When the recoil ejection of Cl from the surface of rearranged form of bare monoclinic HfO2(001), then modified (O replaced by 2 Cl: 0.9 per nm²) (kick along the outward normal to the Cl atom, which has 1 Cl-Hf bond to the surface and is outermost, 1.06 nm² cell at 0 K, one trajectory after a recoil of 6.837 eV) is calculated with r2SCAN molecular dynamics (remark: the fragment may still share charge with the slab where its flight was stopped), the Cl restoring force (t = 82.98 fs) is 0.45 eV/Å.